Simulation summary

Compound, Symmetry, Theory, Magnetisation μ_0M [T]
orthorhombic MoCd2NaF8, Cmmm, r2SCAN+U, 0.20